Simulation summary

crystal  symmetry  theory  result
PuFe2GeC  Cmcm  r²SCAN  absolute local spin moment on Pu including SOC 4.13 Bohr magnetons; absolute local spin moment on Fe including SOC 2.06 Bohr magnetons
HfNb2B4  Immm  r²SCAN  elastic stiffness constant C44 240 GPa; elastic stiffness constant C55 216 GPa; elastic stiffness constant C66 263 GPa
Pt2InBi  P-6m2, hexagonal  r²SCAN  absorption cross section per unit volume of a small sphere in water from 400 to 700 nm 15 μm²/μm³; absorption cross section per unit volume of a small sphere in water from 700 to 1350 nm 4.9 μm²/μm³
Li3CuNi2O6  C2/m  r2SCAN+U  energy above hull (E_hull) 25 meV per atom; ρ 4.88 g/cm³
Mn2PaF11  C2/c, monoclinic  r2SCAN+U  energy above hull (E_hull) 76 meV per atom; ρ 4.72 g/cm³; formation enthalpy with spin-orbit coupling -3.251 eV/atom
Rb2HPO4·2H2O  P21/c  r2SCAN with spin–orbit coupling  r²SCAN bandgap including SOC 5.48 eV
Sc9InAl2  P4/mmm, tetragonal  r²SCAN  number of 3p electrons per aluminum atom in filled states 2.8; band center ε_3p − E_F of occupied Al states -1.84 eV
TlSrSbI6  P312, trigonal  HSE  calculated minimum direct band gap 2.78 eV; calculated E_g (with SOC) 1.94 eV; calculated lowest direct energy gap with spin–orbit effects 2.29 eV